Computed values

Crystal & Symmetry & Case & Theory & Calculated electronic band gap [eV] \\
\hline
Ru₂Ir₉Co & No. 123 & at 4.5 GPa & BLYP & 0.0 \\
Mn2Al & I4/mmm & -1% biaxial strain in the (110) plane & DFT-r2SCAN & 0.0 \\